Simulation summary

1. α-cristobalite SiO2(101) surface with 4.9 single silanol groups/nm², reaction O-H* + O-AlMe(OiPr)* → (O)2Al(OiPr)* + CH4 (later ligand exchange; following O-H* + AlMe2(OiPr) → O-AlMe(OiPr)* + CH4; the grafted Al is bonded to one O and one OH of the surface), 1.63 nm² cell: transition-state theory on RPBE//r²SCAN+rVV10 (remark: r2SCAN+rVV10 missed its lab check on barriers) decadic logarithm of the unimolecular rate constant in s⁻¹ for barrier crossing at 100 °C 3.3, decadic logarithm of the unimolecular rate constant in s⁻¹ for barrier crossing at 200 °C 5.2, decadic logarithm of the unimolecular rate constant in s⁻¹ for barrier crossing at 300 °C 6.5, decadic logarithm of the unimolecular rate constant in s⁻¹ for barrier crossing at 400 °C 7.4